Relaxed structures from a DFT study of interstitial H near the interface of pseudomorphic Al0.5Ga0.5N on GaN(0001)

They can include metastable forms and reference structures, such as a clean host or a free molecule. Learned potentials proposed many of the starting structures, and made any amorphous part.

A periodic cell (Al80Ga240HN320, charge -1), relaxed in HSE06:
641
Lattice="12.7344 11.0283 0 -12.7344 11.0283 0 0 0 25.6158" pbc="T T T"
N 0.001 1.838 0.729
N -4.779 4.595 0.684
N -1.591 4.597 0.729
N 1.587 4.593 0.693
N 4.78 4.595 0.739
N -6.371 7.35 0.683
N -3.187 7.354 0.73
N -0.015 7.36 0.699
N 3.185 7.358 0.739
N 6.377 7.359 0.701
N -11.143 10.106 0.729
N -7.96 10.104 0.684
N -4.775 10.11 0.729
N -1.597 10.112 0.685
N 1.592 10.113 0.729
N 4.773 10.111 0.685
N 7.963 10.115 0.729
N 11.14 10.108 0.684
N -9.553 12.85 0.699
N -6.365 12.866 0.729
N -3.186 12.866 0.684
N 0.001 12.869 0.729
N 3.181 12.868 0.684
N 6.369 12.869 0.729
N 9.548 12.867 0.684
N -4.777 15.623 0.685
N -1.59 15.625 0.729
N 1.589 15.623 0.684
N 4.777 15.625 0.728
N -3.178 18.383 0.729
N -0.002 18.378 0.683
N 3.185 18.381 0.728
Ga -3.188 3.675 1.333
Ga 0.005 3.679 1.347
Ga 3.179 3.669 1.328
Ga -4.782 6.431 1.335
Ga 1.582 6.434 1.328
Ga 4.783 6.439 1.342
Ga -9.547 9.193 1.347
Ga -6.372 9.186 1.334
Ga -3.18 9.194 1.347
Ga -0.008 9.193 1.337
Ga 3.188 9.194 1.348
Ga 6.364 9.193 1.338
Ga 9.555 9.194 1.347
Ga -7.962 11.941 1.337
Ga -1.598 11.947 1.334
Ga 4.77 11.945 1.333
Ga 11.138 11.945 1.333
Ga -4.772 11.951 1.346
Ga 1.596 11.951 1.347
Ga 7.964 11.952 1.348
Ga -6.363 14.707 1.348
Ga -3.19 14.703 1.333
Ga 0.004 14.708 1.348
Ga 3.178 14.702 1.334
Ga 6.372 14.708 1.348
Ga -4.777 17.459 1.338
Ga -1.587 17.465 1.348
Ga 1.586 17.459 1.334
Ga 4.779 17.465 1.348
Ga -0.006 20.215 1.334
Ga -1.592 6.437 1.351
Ga -11.14 11.946 1.351
N -3.187 3.675 3.297
N -0.001 3.676 3.307
N 3.181 3.673 3.298
N -4.779 6.432 3.298
N -1.594 6.434 3.309
N 1.587 6.434 3.298
N 4.778 6.436 3.306
N -9.55 9.191 3.306
N -6.37 9.188 3.298
N -3.183 9.192 3.306
N -0.003 9.193 3.301
N 3.185 9.195 3.308
N 6.365 9.193 3.302
N 9.552 9.192 3.306
N -11.144 11.946 3.309
N -7.959 11.944 3.301
N -4.773 11.948 3.305
N -1.594 11.948 3.298
N 4.773 11.949 3.297
N 11.139 11.946 3.297
N 1.593 11.951 3.305
N 7.96 11.95 3.306
N -6.364 14.704 3.308
N -3.185 14.704 3.297
N 0.002 14.707 3.306
N 3.181 14.705 3.297
N 6.368 14.707 3.306
N -4.775 17.46 3.302
N -1.59 17.463 3.306
N 1.589 17.461 3.297
N 4.776 17.463 3.306
N -0.003 20.217 3.298
Ga -0.003 1.838 3.931
Ga -4.775 4.596 3.934
Ga -1.594 4.595 3.931
Ga 1.592 4.596 3.93
Ga 4.773 4.595 3.926
Ga -6.367 7.353 3.935
Ga -3.186 7.352 3.932
Ga 0 7.354 3.932
Ga 3.182 7.352 3.926
Ga 6.367 7.354 3.932
Ga -11.145 10.108 3.932
Ga -7.958 10.109 3.935
Ga -4.777 10.109 3.93
Ga -1.592 10.111 3.935
Ga 1.59 10.111 3.931
Ga 4.775 10.112 3.935
Ga 7.958 10.11 3.932
Ga 11.143 10.11 3.934
Ga -9.551 12.867 3.932
Ga -6.368 12.866 3.931
Ga -3.184 12.868 3.934
Ga -0.002 12.867 3.931
Ga 3.184 12.868 3.934
Ga 6.365 12.867 3.93
Ga 9.551 12.868 3.934
Ga -4.775 15.624 3.935
Ga -1.594 15.623 3.931
Ga 1.592 15.625 3.935
Ga 4.774 15.624 3.931
Ga -3.184 18.381 3.932
Ga 0 18.381 3.935
Ga 3.182 18.38 3.931
N -0.002 1.837 5.892
N -4.777 4.596 5.894
N -1.594 4.595 5.892
N 1.591 4.595 5.892
N 4.774 4.595 5.89
N -6.368 7.352 5.894
N -3.186 7.353 5.893
N -0.002 7.353 5.893
N 3.182 7.353 5.89
N 6.367 7.353 5.893
N -11.144 10.108 5.893
N -7.96 10.108 5.894
N -4.777 10.109 5.892
N -1.594 10.111 5.894
N 1.59 10.111 5.893
N 4.775 10.111 5.894
N 7.959 10.11 5.893
N 11.142 10.11 5.894
N -9.552 12.865 5.893
N -6.368 12.866 5.893
N -3.184 12.867 5.893
N -0.001 12.867 5.892
N 3.183 12.868 5.893
N 6.366 12.867 5.892
N 9.55 12.867 5.893
N -4.775 15.624 5.894
N -1.593 15.624 5.892
N 1.591 15.624 5.894
N 4.774 15.624 5.892
N -3.184 18.381 5.893
N 0 18.381 5.894
N 3.182 18.38 5.892
Ga -3.185 3.676 6.525
Ga -0.001 3.676 6.523
Ga 3.183 3.676 6.521
Ga -4.776 6.434 6.525
Ga -1.594 6.434 6.523
Ga 1.591 6.434 6.521
Ga 4.774 6.433 6.521
Ga -9.552 9.19 6.525
Ga -6.368 9.19 6.525
Ga -3.186 9.191 6.525
Ga -0.001 9.191 6.523
Ga 3.182 9.19 6.523
Ga 6.367 9.191 6.523
Ga 9.55 9.191 6.525
Ga -11.144 11.947 6.523
Ga -7.96 11.947 6.524
Ga -4.777 11.947 6.524
Ga -1.593 11.948 6.525
Ga 1.59 11.948 6.524
Ga 4.775 11.949 6.525
Ga 7.958 11.948 6.524
Ga 11.142 11.948 6.525
Ga -6.369 14.705 6.523
Ga -3.184 14.705 6.525
Ga -0.001 14.705 6.525
Ga 3.183 14.705 6.525
Ga 6.366 14.705 6.525
Ga -4.776 17.462 6.524
Ga -1.593 17.461 6.525
Ga 1.591 17.462 6.526
Ga 4.774 17.461 6.525
Ga -0.001 20.219 6.525
N -3.186 3.676 8.483
N -0.002 3.676 8.483
N 3.182 3.676 8.48
N -4.777 6.433 8.483
N -1.594 6.433 8.484
N 1.59 6.434 8.48
N 4.774 6.433 8.482
N -9.553 9.19 8.486
N -6.368 9.19 8.483
N -3.186 9.19 8.485
N -0.002 9.191 8.482
N 3.182 9.191 8.483
N 6.366 9.191 8.482
N 9.549 9.19 8.485
N -11.145 11.946 8.484
N -7.96 11.947 8.482
N -4.776 11.947 8.485
N -1.593 11.948 8.482
N 1.59 11.948 8.485
N 4.774 11.949 8.483
N 7.957 11.948 8.485
N 11.141 11.947 8.483
N -6.368 14.704 8.483
N -3.184 14.705 8.483
N -0.001 14.705 8.485
N 3.182 14.706 8.483
N 6.365 14.705 8.485
N -4.776 17.462 8.482
N -1.593 17.461 8.486
N 1.591 17.462 8.484
N 4.774 17.462 8.486
N -0.001 20.218 8.483
Ga -0.003 1.837 9.117
Ga -4.776 4.596 9.116
Ga -1.594 4.595 9.117
Ga 1.591 4.596 9.112
Ga 4.773 4.595 9.115
Ga -6.368 7.353 9.117
Ga -3.186 7.352 9.118
Ga 0 7.353 9.113
Ga 3.181 7.352 9.114
Ga 6.367 7.353 9.113
Ga -11.145 10.108 9.118
Ga -7.959 10.11 9.116
Ga -4.778 10.109 9.119
Ga -1.592 10.11 9.115
Ga 1.589 10.109 9.116
Ga 4.775 10.11 9.114
Ga 7.957 10.109 9.118
Ga 11.142 10.11 9.116
Ga -9.551 12.867 9.113
Ga -6.37 12.866 9.117
Ga -3.184 12.867 9.115
Ga -0.003 12.866 9.118
Ga 3.183 12.868 9.116
Ga 6.365 12.866 9.118
Ga 9.55 12.867 9.116
Ga -4.776 15.624 9.114
Ga -1.594 15.623 9.119
Ga 1.591 15.625 9.117
Ga 4.773 15.623 9.119
Ga -3.186 18.38 9.118
Ga 0 18.381 9.117
Ga 3.181 18.38 9.12
N -0.005 1.836 11.076
N -4.775 4.597 11.073
N -1.597 4.593 11.076
N 1.592 4.596 11.068
N 4.772 4.593 11.074
N -6.367 7.353 11.074
N -3.188 7.351 11.077
N 0 7.354 11.069
N 3.18 7.351 11.074
N 6.368 7.354 11.069
N -11.147 10.107 11.078
N -7.958 10.109 11.072
N -4.78 10.107 11.078
N -1.592 10.111 11.071
N 1.587 10.109 11.076
N 4.776 10.112 11.07
N 7.956 10.108 11.077
N 11.143 10.11 11.073
N -9.55 12.866 11.069
N -6.371 12.864 11.076
N -3.182 12.867 11.072
N -0.004 12.866 11.078
N 3.184 12.869 11.072
N 6.364 12.866 11.078
N 9.551 12.867 11.072
N -4.774 15.624 11.07
N -1.595 15.623 11.078
N 1.592 15.625 11.074
N 4.771 15.623 11.079
N -3.187 18.379 11.077
N 0.001 18.382 11.074
N 3.179 18.379 11.08
Ga -3.188 3.674 11.716
Ga 0 3.677 11.702
Ga 3.18 3.674 11.711
Ga -4.779 6.432 11.717
Ga -1.592 6.434 11.703
Ga 1.588 6.432 11.711
Ga 4.776 6.434 11.7
Ga -9.551 9.192 11.707
Ga -6.371 9.189 11.718
Ga -3.183 9.191 11.706
Ga -0.004 9.189 11.713
Ga 3.184 9.192 11.702
Ga 6.364 9.189 11.713
Ga 9.551 9.191 11.706
Ga -11.142 11.948 11.703
Ga -7.963 11.945 11.714
Ga -4.775 11.948 11.705
Ga -1.595 11.946 11.716
Ga 1.592 11.949 11.704
Ga 4.772 11.947 11.715
Ga 7.959 11.948 11.706
Ga 11.138 11.946 11.716
Ga -6.366 14.705 11.702
Ga -3.187 14.703 11.715
Ga 0 14.706 11.706
Ga 3.18 14.704 11.717
Ga 6.367 14.706 11.707
Ga -4.779 17.46 11.713
Ga -1.592 17.463 11.707
Ga 1.588 17.461 11.718
Ga 4.776 17.463 11.707
Ga -0.004 20.217 11.718
N -3.217 3.658 13.681
N 0.027 3.692 13.654
N 3.152 3.657 13.675
N -4.807 6.416 13.684
N 1.559 6.416 13.675
N -1.563 6.451 13.654
N 4.805 6.451 13.652
N -9.522 9.208 13.66
N -6.399 9.173 13.684
N -3.154 9.208 13.659
N -0.032 9.173 13.678
N 3.213 9.211 13.654
N 6.336 9.173 13.678
N 9.579 9.208 13.66
N -7.99 11.929 13.678
N -1.622 11.93 13.682
N 4.744 11.932 13.681
N 11.109 11.929 13.681
N -11.113 11.964 13.655
N -4.744 11.964 13.657
N 1.621 11.967 13.657
N 7.988 11.965 13.659
N -6.336 14.721 13.654
N -3.213 14.686 13.681
N 0.03 14.723 13.66
N 3.152 14.689 13.684
N 6.396 14.723 13.66
N -4.806 17.444 13.678
N 1.56 17.445 13.685
N -1.563 17.48 13.66
N 4.805 17.48 13.661
N -0.032 20.201 13.684
Ga 0.001 1.837 14.276
Al -4.778 4.595 14.267
Ga -1.592 4.598 14.276
Al 1.589 4.594 14.259
Ga 4.777 4.596 14.272
Al -6.369 7.352 14.268
Ga -3.181 7.353 14.281
Al -0.003 7.352 14.261
Ga 3.185 7.354 14.272
Al 6.365 7.352 14.261
Ga -11.142 10.112 14.281
Al -7.961 10.11 14.267
Ga -4.773 10.11 14.28
Al -1.593 10.108 14.267
Ga 1.591 10.112 14.275
Al 4.775 10.11 14.261
Ga 7.958 10.11 14.281
Al 11.139 10.108 14.267
Al -9.553 12.865 14.262
Ga -6.366 12.866 14.275
Al -3.185 12.865 14.265
Ga 0.001 12.869 14.28
Al 3.181 12.866 14.265
Ga 6.368 12.868 14.28
Al 9.547 12.865 14.266
Al -4.776 15.624 14.261
Ga -1.591 15.626 14.28
Al 1.589 15.624 14.267
Ga 4.777 15.626 14.281
Ga -3.184 18.382 14.282
Al -0.004 18.381 14.268
Ga 3.185 18.383 14.282
N 1.556 4.574 16.148
N 0.027 1.85 16.229
N -4.81 4.578 16.161
N -1.568 4.613 16.229
N 4.806 4.609 16.223
N -6.4 7.335 16.163
N -0.036 7.335 16.152
N 6.335 7.334 16.152
N -3.154 7.368 16.237
N 3.211 7.373 16.223
N -11.115 10.127 16.238
N -7.992 10.092 16.162
N -4.746 10.124 16.236
N -1.624 10.09 16.161
N 1.615 10.13 16.227
N 4.746 10.094 16.153
N 7.984 10.125 16.237
N 11.107 10.089 16.162
N -9.584 12.845 16.153
N -3.215 12.847 16.16
N 3.15 12.85 16.16
N 9.516 12.847 16.161
N -6.338 12.877 16.228
N 0.027 12.885 16.236
N 6.395 12.885 16.236
N -4.804 15.607 16.153
N -1.563 15.642 16.236
N 1.559 15.607 16.162
N 4.803 15.642 16.237
N -3.159 18.396 16.238
N -0.035 18.363 16.163
N 3.211 18.399 16.238
Ga -3.194 3.671 16.808
Al 0 3.676 16.789
Ga 3.173 3.67 16.798
Ga -4.784 6.429 16.809
Al -1.583 6.436 16.805
Ga 1.581 6.427 16.798
Al 4.779 6.436 16.792
Al -9.546 9.196 16.805
Ga -6.377 9.187 16.809
Al -3.177 9.193 16.805
Ga -0.008 9.181 16.81
Al 3.188 9.2 16.788
Ga 6.354 9.18 16.812
Al 9.552 9.192 16.806
Ga -7.971 11.946 16.81
Al -4.77 11.949 16.802
Ga -1.601 11.941 16.808
Ga 4.765 11.942 16.806
Al 7.962 11.949 16.804
Ga 11.132 11.941 16.808
Al -11.137 11.954 16.805
Al 1.596 11.951 16.801
Al -6.357 14.704 16.788
Ga -3.194 14.699 16.807
Al 0.004 14.709 16.803
Ga 3.173 14.7 16.808
Al 6.372 14.709 16.803
Ga -4.792 17.456 16.812
Al -1.59 17.466 16.805
Ga 1.581 17.458 16.809
Al 4.78 17.467 16.804
Ga -0.011 20.215 16.81
N 0.018 3.686 18.671
N 3.15 3.659 18.743
N 1.56 6.413 18.743
N 4.804 6.45 18.673
N -1.553 6.451 18.698
N -9.518 9.214 18.698
N -3.146 9.208 18.697
N 3.217 9.233 18.668
N 9.579 9.208 18.698
N -11.108 11.972 18.698
N -4.737 11.963 18.694
N 1.625 11.973 18.693
N 7.989 11.964 18.697
N -6.314 14.712 18.669
N 0.035 14.727 18.696
N 6.4 14.727 18.696
N -1.562 17.483 18.698
N 4.809 17.484 18.698
N -3.22 3.656 18.764
N -4.806 6.417 18.767
N -6.399 9.175 18.767
N -0.028 9.167 18.766
N 6.329 9.165 18.769
N -7.993 11.934 18.767
N -1.62 11.927 18.766
N 4.744 11.935 18.763
N 11.106 11.926 18.764
N -3.21 14.684 18.763
N 3.151 14.69 18.765
N -4.817 17.442 18.769
N 1.558 17.447 18.767
N -0.033 20.203 18.767
Ga 0.005 1.845 19.337
Al -4.782 4.593 19.336
Ga -1.582 4.597 19.337
Al 1.573 4.584 19.314
Ga 4.797 4.59 19.311
Al -6.372 7.352 19.337
Ga -3.167 7.355 19.34
Ga 3.19 7.374 19.311
Ga -11.135 10.122 19.34
Al -7.966 10.114 19.339
Ga -4.763 10.113 19.338
Al -1.591 10.101 19.339
Ga 1.602 10.116 19.336
Al 4.766 10.109 19.334
Ga 7.958 10.108 19.342
Al 11.131 10.105 19.337
Ga -6.356 12.872 19.336
Al -3.187 12.861 19.336
Ga 0.009 12.873 19.337
Al 3.177 12.866 19.335
Ga 6.374 12.873 19.337
Al 9.541 12.861 19.336
Al -4.781 15.616 19.334
Ga -1.584 15.63 19.337
Al 1.585 15.623 19.336
Ga 4.783 15.631 19.337
Ga -3.187 18.383 19.342
Al -0.01 18.38 19.337
Ga 3.191 18.39 19.338
Al 0.009 7.339 19.355
Al 6.336 7.335 19.36
Al -9.558 12.881 19.355
N 1.49 4.536 21.169
N -4.815 4.578 21.228
N 4.888 4.557 21.225
N -6.401 7.334 21.229
N -0.011 7.317 21.241
N 6.283 7.304 21.249
N 3.207 7.47 21.225
N -7.995 10.094 21.23
N -1.621 10.085 21.23
N 4.745 10.113 21.226
N 11.1 10.083 21.229
N -3.212 12.842 21.228
N 9.509 12.842 21.228
N -9.587 12.874 21.241
N 3.148 12.855 21.228
N -4.789 15.596 21.226
N 1.557 15.608 21.228
N -0.039 18.363 21.229
N 0.017 1.842 21.297
N -1.579 4.607 21.297
N -3.147 7.366 21.3
N -11.113 10.132 21.3
N -4.739 10.119 21.298
N 7.978 10.119 21.301
N 1.613 10.15 21.295
N -6.322 12.864 21.295
N 0.029 12.892 21.297
N 6.398 12.891 21.298
N -1.556 15.644 21.297
N 4.805 15.645 21.298
N -3.167 18.394 21.301
N 3.213 18.402 21.298
Ga -3.199 3.669 21.865
Al -0.007 3.671 21.857
Ga 3.18 3.788 21.896
Ga -4.781 6.43 21.865
Al -1.565 6.434 21.868
Ga 1.687 6.374 21.896
Al 4.64 6.356 21.912
Al -9.546 9.201 21.867
Ga -6.378 9.19 21.865
Al -3.171 9.189 21.868
Ga 0.003 9.163 21.864
Al 3.186 9.22 21.854
Ga 6.335 9.156 21.866
Al 9.546 9.188 21.868
Al -4.764 11.942 21.867
Ga -1.597 11.936 21.865
Ga 4.768 11.949 21.866
Al 7.958 11.944 21.866
Ga 11.127 11.936 21.866
Al -11.129 11.969 21.868
Ga -7.98 11.963 21.864
Al 1.594 11.959 21.867
Al -6.34 14.692 21.854
Ga -3.186 14.698 21.866
Al 0.006 14.712 21.868
Ga 3.173 14.703 21.866
Al 6.372 14.711 21.867
Ga -4.822 17.452 21.866
Al -1.595 17.467 21.866
Ga 1.579 17.46 21.865
Al 4.781 17.469 21.867
Ga -0.012 20.218 21.865
H 3.204 5.527 22.505
N -3.22 3.657 23.826
N 0.035 3.697 23.761
N -4.812 6.413 23.825
N -1.566 6.455 23.767
N 4.847 6.475 23.823
N -9.516 9.209 23.764
N -6.399 9.168 23.825
N -3.149 9.211 23.765
N -0.039 9.18 23.828
N 3.218 9.214 23.759
N 6.337 9.179 23.83
N 9.585 9.211 23.765
N -7.988 11.919 23.828
N -1.625 11.931 23.826
N 4.741 11.932 23.827
N 11.106 11.927 23.827
N -11.111 11.959 23.767
N -4.738 11.966 23.764
N 1.627 11.973 23.764
N 7.993 11.971 23.763
N -6.33 14.723 23.759
N -3.215 14.685 23.827
N 0.036 14.727 23.764
N 3.149 14.688 23.826
N 6.401 14.727 23.764
N -4.801 17.443 23.83
N 1.558 17.443 23.825
N -1.555 17.482 23.763
N 4.809 17.483 23.763
N -0.037 20.197 23.825
N 3.15 3.614 23.877
N 1.521 6.436 23.878
Ga 0.008 1.844 24.387
Al -4.779 4.594 24.399
Ga -1.582 4.6 24.387
Al 1.598 4.599 24.401
Ga 4.77 4.603 24.392
Al -6.371 7.35 24.398
Ga 3.188 7.345 24.392
Ga -3.181 7.355 24.39
Al -0.018 7.361 24.41
Al 6.379 7.361 24.413
Ga -11.141 10.111 24.389
Al -7.96 10.105 24.398
Ga -4.77 10.113 24.39
Al -1.595 10.111 24.398
Ga 1.598 10.11 24.387
Al 4.77 10.105 24.397
Ga 7.963 10.116 24.388
Al 11.137 10.108 24.398
Al -9.553 12.847 24.41
Ga -6.365 12.872 24.386
Al -3.188 12.866 24.398
Ga 0.005 12.871 24.39
Al 3.179 12.866 24.399
Ga 6.372 12.87 24.39
Al 9.547 12.866 24.398
Al -4.783 15.623 24.397
Ga -1.588 15.627 24.39
Al 1.588 15.623 24.399
Ga 4.78 15.628 24.39
Ga -3.178 18.383 24.388
Al -0.005 18.379 24.398
Ga 3.188 18.385 24.39
